DFT results

| Formula | Symmetry | System | Method | Remark | Result |
|---|---|---|---|---|---|
| Rb₂KAt₃ | #164 | - | PET-MAD-S 1.6 (machine-learned potential) | - | B0 9 GPa |
| CaV2O5 | Pmmn | - | HSE | - | calculated smallest valence-to-conduction band gap at the same k-point 3.262 eV; largest atomic spin magnetic moment 0.997 μ_B |
| RuPSe | #14 | - | PET-OMat-S (machine-learned potential) | without LO-TO splitting | highest optical phonon frequency at Γ 375 cm-1 |
| CsRbAuAs | #40 | - | EV93 | - | direction-averaged hole mass mh (harmonic mean) 1.686 m_e |
| LaLuY2O6 | Pm | - | GAM | - | static dielectric constant ε0 27.3 |
| MgO (magnesium monoxide) | #225 | under +4.5% shear between [001] and [110] | GGA-PBEsol | - | ΔE vs. the undeformed cell 8.540 meV per atom; shear stress τ 6.501 GPa |
| Na₂PbGeSe₄ | #8 | (010) plane strained biaxially by +2.25% | r²SCAN | - | lowest optical phonon frequency at Γ (imaginary shown as negative) 28.82 cm-1 |
| TiNbNi₂Zn₂ | #164 | at 5 GPa | PET-OMAD-S (machine-learned potential) | - | lowest optical phonon frequency at Γ (imaginary shown as negative) 94.10 cm-1 |
| Rb₂LiIrO₆ | #225 | - | HSE | - | mean atomic volume 14.1 Å³/atom |
| ordered Cd₀.₇₅Zn₀.₂₅Se₀.₂₅Te₀.₇₅ | #8 | - | Stillinger-Weber (force field) | - | lowest optical phonon frequency at Γ (imaginary shown as negative) 57.57 cm-1 |
| HfPd₂O₆ | #162 | - | AK13 | - | average electronic part of the relative permittivity 8.386; long-wavelength index of refraction (isotropic average) 2.896 |
| CsPdCl₃ | #12 | at the lattice parameters of CsPdBr₃ | DFT-LDA | - | calculated VBM–CBM gap 1.50 eV |
| Ti5Pd3 | P4/mmm | - | r²SCAN | - | crystallographic density Dx 7.323 g cm⁻³; average nearest-neighbor distance 2.757 Å; a-axis lattice constant 2.923 Å; c-axis lattice parameter 14.83 Å; Pd-site bond distance averaged over the first neighbor shell 2.909 Å |
| MnV₃P₂ | #107 | - | GGA-PBEsol | - | lowest optical phonon frequency at Γ (imaginary shown as negative) 164.1 cm-1 |
| CaPbScIn | F-43m | - | HSE | - | lowest optical phonon frequency at Γ (imaginary shown as negative) 95.67 cm-1 |
| CsLiSnBr₄Cl₂ | #5 | - | HSE | - | calculated VBM–CBM gap 3.38 eV |